Calculated properties

formula, method, result
"10^17.5 cm⁻³ Si in AlGaN with 38% Al, grown at 1300 °C and Δμ(N) = −1 eV", "Our DFT code (r2SCAN, Freysoldt)", "log10 of the free electrons per cm³ 17.31; log10 of the cation vacancies per cm³, bound ones included 5.766; supersaturation of the donor -1.13 eV"
"Si-doped AlGaN (85% Al, [Si] = 10^17.5 cm⁻³) grown at 1300 °C with Δμ(N) = −1 eV", "Our DFT code (r2SCAN, Freysoldt)", log10 of the free electrons per cm³ 17.29; log10 of the fixed negative charges per cm³ 16.7; supersaturation of the donor -0.396 eV
"10^19 cm⁻³ Si in AlGaN with 79% Al, grown at 810 °C and Δμ(N) = −1.1 eV", "Our DFT code (r2SCAN, Freysoldt)", log10 of the free electrons per cm³ 16.48; supersaturation of the donor 0.467 eV
"Si-doped AlGaN (89.5% Al, [Si] = 10^17.6 cm⁻³) grown at 1300 °C with Δμ(N) = −1.1 eV", "VASP (PBEsol, Makov-Payne)", log10 of the free electrons per cm³ 17.39; log10 of the fixed negative charges per cm³ 16.7; supersaturation of the donor -0.902 eV